a mean-field microkinetic model on rev-vdW-DF2 (worse than guessing on published processes) run on thermal ALD of MoSi2 on Si-terminated tetragonal MoSi2(112) using Mo(C6H6)2, SiHCl3 and H2 in sequence, doses: 10 Pa for 2 s then 100 Pa for 10 s then 100 Pa for 10 s, with 5 s purges (remark: this model missed its lab check; the model has no sink for the precursor's carbon, so any that stays limits growth; some by-products' volatility is assumed; no growth of MoSi2, with solid SiC favoured; that may be false, as this functional puts deposition too far uphill; the lack of growth may be false, as a ligand can't leave in the model) finished: net Mo growth per cycle (200 °C) = 0.00 atoms/nm², net Si growth per cycle (200 °C) = 0.00 atoms/nm²
a mean-field microkinetic model on optB88-vdW//rev-vdW-DF2 (worse than guessing on published processes) run on thermal ALD of Mo5Si3 on Si-terminated Mo5Si3(110) from MoF5, then SiH3N(CH3)2, doses: 10 Pa for 2 s then 100 Pa for 10 s, with 5 s purges (remark: this model missed its lab check; growth from the precursor alone may be false; some by-products' volatility is assumed; saturation is unsure, as dense layers rebuild the surface; no growth of Mo5Si3, with solid C favoured; that may be false, as this functional puts deposition too far uphill; not yet steady; the outcome rests on a by-product's vapour pressure, which is very unsure) finished: net Mo growth per cycle (200 °C) = 0.035 atoms/nm², net Si growth per cycle (200 °C) = 0.069 atoms/nm²